* HgMoNiIr (space group I4/mmm): PET-OMat-S (machine-learned potential) incompressibility 185 GPa
* CaPd4In2, slab model of the (100) surface, ≈8-Å-thick layer with the outermost In substituted by Tl, indices in the ordered crystal's lattice basis: LDA (remark: doubtful) electronic density of states near the Fermi level (within about 0.2 eV) 0.444 states/eV per atom
* PdPtS4 (space group Fdd2): PET-OMat-S (machine-learned potential) mean atomic volume 18.0 A^3/atom
* ZrBr2I2 (space group P-1), V substituting for Zr, 1 in 6: DD-r2SCANH (remark: doubtful) calculated largest energy gap near the Fermi level 2.148 eV
* NiAgCu2In2 (space group P3m1): optPBE-vdW calculated VBM–CBM gap 0.00 eV
* Hg4Zn3Se2Te5 (space group Cm), Li substituting for Hg (site 3 of 4), 1 in 12: r²SCAN length of lattice vector a 7.586 Å, lattice parameter b 4.380 Å, lattice constant c 25.59 Å, mean dopant–neighbour distance over the 4 closest atoms 2.614 Å, volume change per atom -1.650 %
* Nb5Al (space group Cmmm): rev-vdW-DF2 (remark: doubtful: it includes the strain energy of another functional's geometry) ΔHf -0.11 eV/atom
* Hf2C (space group R-3m), (10-11) slab, 11.1 Å thick film: PBEsol surface energy per unit area 2.60 J/m2
* LaSc3O6 (space group R3): PBEsol average electronic part of the relative permittivity 4.918, long-wavelength refractive index n∞ averaged over polarisation directions 2.218, ne − no -0.082
* Na2SiN2 (space group C2/m): SevenNet-0 (machine-learned potential) (remark: doubtful) mean atomic volume 15.3 A^3/atom
* Ba3RuFe2O9 (space group P-3m1): HSE06 electronic density of states near the Fermi level (within about 0.4 eV) 0.085 states/eV per atom, spin polarization near the Fermi level 99.15 %, maximum spin magnetic moment on a single atom 3.945 μ_B
* Ba2CdAsBi (space group Cmc21), (110) slab, 9.1 Å thick film: HSE06 electron affinity (EA) 1.86 eV
* La3AgO6 (space group P2/m): HSE12 median optical excitation energy 8.945 eV
* V4CrMn3 (space group P4/mmm), molybdenum replacing chromium (Mo_Cr), substituted fraction x = 1/4: HSE06 substitution energy E_sub -0.50 eV
* Y2PdGa (space group P4/mmm): HISS electronic density of states near the Fermi level (within about 0.2 eV) 0.453 states/eV per atom, average Fermi velocity 5.494 10⁵ m/s
* Sr2LaAg6, slab model of the (10-10) surface, ~14 Å thick ({11-20} of the parent hexagonal lattice), outermost Ag replaced by Au: r²SCAN WF 3.31 eV
* Ti3Mo5 (space group C2/m), (010) slab, 6.7 Å thick film: r2SCAN+D3(BJ)-ATM surface energy per unit area 2.84 J/m2
* Hf6PdAs2 (space group P31m): r²SCAN length of lattice vector a 7.494 Å, lattice constant c 3.584 Å
* Ti7As2S2 (space group Imm2), selenium replacing sulfur (Se_S), substituted fraction x = 1/6: r²SCAN length of lattice vector a 3.378 Å, lattice parameter b 12.98 Å, lattice constant c 7.760 Å, mean dopant–neighbour distance over the 8 closest atoms 2.595 Å, volume change per atom 1.001 %
* In2Al5As6Sb (space group R3m): HISS (remark: doubtful) calculated largest energy gap near the Fermi level 0.697 eV
* Fe2AgS3 (space group Cmce): PBEsol+DMFT largest local d moment surviving at long times in the paramagnet 0.748 μ_B, instantaneous d-shell moment (maximum over sites) 1.990 μ_B
* Sr2CaMoN4 (space group Pmn21), neutral strontium interstitial (Sr_i), 32 atoms/cell: HSE06 greatest distance moved by any host atom 1.823 Å
* TiMoVO6 (space group P42nm), (100) surface, 7.0 Å film: r²SCAN ionisation energy 5.89 eV
* Cd2Zn3SSe4 (space group R3m), neutral Cd vacancy (next to 4 Se), 30-atom cell, from the pure elements: PBEsol defect formation energy 2.85 eV
* Sc4Au3Sn (space group R-3m): PBEsol mean atomic volume 19.6 A^3/atom
* Na5HCl4 (space group R-3m): r²SCAN CBM effective mass 0.41 m_e
* Rb3TaS2Se2 (space group Fmm2), As substituting for S, 25% As: PBEsol calculated largest energy gap near the Fermi level 1.597 eV, calculated energy gap between occupied and unoccupied states 0.000 eV
* La5AuSn2 (space group Pbam): PBEsol electronic density of states near the Fermi level (within about 0.4 eV) 1.031 states/eV per atom
* Mg2NbN3 (space group C2/c): MS1 mean atomic volume 12.3 A^3/atom
* InSbGeTe4 (space group R3m), sheet, 2 layers: HSE03 (remark: doubtful) ionisation energy 4.62 eV
* In3GaAl4Sb7As (space group Pm): MACE-MPA-0 (machine-learned potential) ΔHf -0.16 eV/atom
* Ga5AlSb6 (space group Pmm2), lead replacing aluminum (Pb_Al), substituted fraction x = 1/4: HSE06 (remark: doubtful) substitution energy E_sub 1.65 eV